rhombohedral KAcSeTe in R3m, (112̄0) face, 7.0 Å thick by HSE12 → VBM depth below vacuum 4.66 eV
tetragonal yttrium titanium oxysulfide in I4/mmm, (1 0 1) face, 7.4 Å thick by r2SCAN+rVV10 → VBM depth below vacuum 5.14 eV
rhombohedral ordered Ga₀.₅Al₀.₅P in R3̄m, (112̄0) face, 3.8 Å thick by HISS+SOC → VBM depth below vacuum 5.73 eV
Ba₂MgF₆, (100)-oriented slab, roughly 8 angstroms thick, using the ordered phase's crystallographic axes by N12 → VBM depth below vacuum 7.26 eV
Mg2Zn3S5 in Imm2, (100) surface, 7.7 Å film by HSE06 hybrid DFT → VBM depth below vacuum 6.92 eV
monoclinic LaCO in C2/m, (0 1 0) face, 5.9 Å thick by DFT (PBEsol) → VBM depth below vacuum 4.27 eV
SiSbSe₃, neutral Se on the Si site in a sheet, supercell size: 30 atoms by DFT-LDA (remark: doubtful) → VBM depth below vacuum 5.40 eV
monoclinic HfTeSe₄ in C2/m, freestanding sheet, 2 layers thick by TASK → VBM depth below vacuum 5.63 eV
monoclinic SrMn₂F₆ in C2/m, (0 1 0) face, 6.1 Å thick by r2SCAN+rVV10 (remark: not the ground state) → VBM depth below vacuum 4.66 eV
orthorhombic ordered Sn₀.₇₅Ge₀.₂₅O₂ in Immm, (0 1 0) face, 9.9 Å thick by rSCAN → VBM depth below vacuum 7.53 eV
rhombohedral RbNbCl₆ in R3̄m, (112̄0) face, 4.8 Å thick by DFT (PBEsol) → VBM depth below vacuum 7.46 eV
monoclinic MgCdSeTe in Cc, (0 1 0) face, 8.8 Å thick by HSE06 hybrid DFT → VBM depth below vacuum 6.33 eV
triclinic Y₃CuO₆ in P1̄, (1 1 0) face, 8.6 Å thick by r2SCAN meta-GGA → VBM depth below vacuum 5.69 eV
trigonal HgZnSeTe in P3m1, (112̄0) face, 10.7 Å thick by r2SCAN meta-GGA → VBM depth below vacuum 5.34 eV
tetragonal Li₂TlAsS₄ in I4̄2m, (1 0 0) face, 13.2 Å thick by HSE12+SOC → VBM depth below vacuum 6.67 eV
SrAs2O6 in P63/mcm, (10-11) surface, 7.9 Å film by HSE06 hybrid DFT → VBM depth below vacuum 8.19 eV
H₄NI phase III, freestanding sheet, number of layers: 1 by r2SCAN+D3(BJ) → VBM depth below vacuum 6.90 eV
tetragonal Ba₄As₂O in I4mm, (1 0 0) face, 10.1 Å thick by vdW-DF-cx → VBM depth below vacuum 1.40 eV
tetragonal silver tantalate, (1 0 1) face, 9.6 Å thick by SCAN+rVV10 → VBM depth below vacuum 6.46 eV
Ag2CdGeSeTe3 in Cm, (010) surface, 4.4 Å film by PBEsol+D3 → VBM depth below vacuum 5.04 eV
monoclinic CuCdGaS₃ in Cm, (0 1 0) face, 7.7 Å thick by HSE06 hybrid DFT → VBM depth below vacuum 6.04 eV
wolframite-type gallium orthoniobate, (0 0 1) face, 9.9 Å thick by DFT (PBEsol) → VBM depth below vacuum 6.95 eV
monoclinic germanium(IV) oxide in C2/m, (1 1 0) face, 11.3 Å thick by HSE06 hybrid DFT → VBM depth below vacuum 8.28 eV
monoclinic Cu₂CdGeS₃Se in Cm, (0 1 0) face, 11.7 Å thick by r2SCAN meta-GGA → VBM depth below vacuum 5.63 eV
monoclinic MgCu₂SiSe₃Te in Cm, (0 1 0) face, 12.2 Å thick by optPBE-vdW → VBM depth below vacuum 5.55 eV
YWN3 in Ama2, (100) surface, 3.7 Å film by r2SCAN meta-GGA → VBM depth below vacuum 4.40 eV
monoclinic LaBiO₄ in C2/c, (0 0 1) face, 6.2 Å thick by DFT-LDA → VBM depth below vacuum 5.79 eV
tetragonal anhydrous magnesium sulfate in I4̄, (1 0 0) face, 13.1 Å thick by MS-PBEl → VBM depth below vacuum 8.22 eV
triclinic MnAs₂F₁₂ in P1̄, freestanding sheet, number of layers: 1 by rVV10 → VBM depth below vacuum 8.03 eV
RaO in P63/mmc, (11-20) surface, 3.9 Å film by HSE06 hybrid DFT → VBM depth below vacuum 2.76 eV
tetragonal Ba₄SnF₁₀ in I4/m, (1 0 0) face, 9.6 Å thick by vdW-DF-cx → VBM depth below vacuum 3.66 eV
trigonal K₆O₂Se in P3̄1m, (112̄0) face, 6.9 Å thick by r2SCAN meta-GGA → VBM depth below vacuum 2.06 eV